formula, system, functional, remark, "pseudocubic lattice parameter, shortest axis [Å]", middle pseudocubic lattice parameter [Å], maximum pseudocubic lattice parameter [Å]
"Al,Y-codoped m-Hf0.5Zr0.5O2 (P21/c), 3.12% Al and 3.12% Y per cation site, compensating V_O on 1.56% of O sites", "fully relaxed, single Hf15Zr15AlYO63 SQS", DFT (r2SCAN), not checked against measurements, 5.144, 5.198, 5.299